Crystal & Symmetry & System & Functional & Result \\
\hline
GaNbO4 & P2/c & neutral Ga vacancy, Ga-rich & DFT-r2SCAN & E_f 9.14 eV \\
SnZnCuAgSe4 & I-4 & antisite Cu on the Zn sublattice (CuZn) & r²SCAN+rVV10 with HSE06 band edges & trap level E_t − E_v (0/-1) 0.15 eV; trap depth E_c − E_t (0/-1) 0.64 eV \\